DFT results

At the r2SCAN+rVV10 level, Ba₂Sr₅Sb₃O₂ in I4/mmm shows an electronic density of states N(E_F) with SO coupling of 0.40 per eV per atom.
At the DFT-r2SCAN level, Zr₅Sn₃ in P6₃/mcm shows an electronic density of states N(E_F) with SO coupling of 0.49 per eV per atom.
According to DFT-r2SCAN, U2ZrS5 in Pnma has an electronic density of states N(E_F) with SO coupling of 0.14 per eV per atom.
According to DFT-r2SCAN, Ru₂HfSi in Cmcm has an electronic density of states N(E_F) with SO coupling of 0.57 per eV per atom and a cohesive energy including spin-orbit coupling of 6.48 eV atom⁻¹.